low-density amorphous structure of InGaZnO$_{4}$ at 5.53 grams per cubic centimetre, O atom (bonded to 1 In, 1 Ga and 2 Zn; 3.86 Å from the defect) at interstitial H (charge +1; as a hydroxyl; nearest metals Ga at 2.4 Å, In at 2.7 Å, Ga at 2.8 Å, Zn at 2.9 Å and In at 3.5 Å)
functional: r²SCAN
remark: not checked against measurements; a learned potential made the glass; without the cell's charged background, about 0.2 eV higher per unit of positive charge; with the core hole its sign may differ
initial-state O 1s binding-energy shift (relative to its element's mean in the defect-free film): 0.40 eV
initial-state O 1s binding-energy shift (relative to the same atom without the defect): -0.11 eV